Simulation summary

SrNi4Sn2, (101) thin film, about 8 Å thick, with Pt for the outermost Ni by GGA-PBEsol => density of states within about 0.2 eV of the Fermi energy 0.711 states/eV per atom
rhombohedral Sn3SiGe (R3m) by HSE (remark: doubtful: it includes the strain energy of another functional's geometry) => E_mix (ref. Sn3Ge2 and Sn3Si2, both R3m) 3.818 meV atom⁻¹
monoclinic BaLaAgS3 (P2_1/m), neutral S monovacancy (6-fold site), 24-atom cell, from the pure elements by PET-OMat-S (machine-learned potential) => ΔEf 3.28 eV
hexagonal Ta3CrSe8 (P-6m2) by TASK (remark: not the ground state; doubtful: the cells may be in different spin or electronic states, so their differences needn't come from the stated change) => density of states within about 0.4 eV of the Fermi energy 0.226 states/eV per atom, degree of spin polarisation around EF 42.22 %
BaSiF6 (Fm-3m), (110) surface, 6.0 Å film by r2SCAN+D4 => surface formation energy 0.50 J/m²
monoclinic MgCd3SSe3 (Cm) by GGA-PBEsol => average electron effective mass 0.11 m_e
orthorhombic Ru5PdGa6 (001) (Immm), 6.4 Å film by HSE => work function φ 4.77 eV
trigonal CoNi2 (0001) (P-3m1), 6.0 Å film by r2SCAN-L => work function φ 4.72 eV
Mo2STe3 (P-6m2), neutral S interstitial, 48-atom cell by r2SCAN+rVV10 (remark: doubtful: the cells may differ in a second way, such as a distortion that only some of them made, so their differences needn't come from the stated change) => maximum host-atom displacement 1.606 angstrom
monoclinic MnCr3Co4Ge4 (C2/m) by r²SCAN => volumetric mass density 8.068 g/cc, average distance from each atom to its closest neighbor 2.444 angstrom, lattice parameter a 12.77 angstrom, lattice parameter b 4.051 angstrom, unit-cell edge length c 7.025 angstrom, interaxial angle β in the conventional cell 123.4 deg
tetragonal Ni9Ga2As (P4/mmm), neutral Ni monovacancy (site 4 of 4), 48-atom cell by r²SCAN => density of states within about 0.4 eV of the Fermi energy 0.646 states/eV per atom, degree of spin polarisation around EF -30.59 %, net spin magnetisation per cell 6.83 μB, max. atomic spin moment ms 0.403 μB
orthorhombic TaMoRuCo5 (Amm2) by SOGGA => atomic volume 11.7 A^3/atom